Computed values

a-Si0.63Al0.27B0.1Ox was studied in r²SCAN+rVV10 (remark: a learned potential made the glass), where its ρ equals 2.340 g/cc, its modulus of elasticity in tension equals 73.2 GPa, its average cation coordination equals 3.98, its mean bond length ⟨d⟩ equals 1.643 angstrom and its energy of formation ΔEf equals -2.95 eV per atom.
Within r²SCAN with HSE06's shift, a-Al0.95Ti0.05Ox (remark: a learned potential made the glass) is found to have a calculated E_Tauc of 4.37 eV and a RI at 633 nm of 1.712.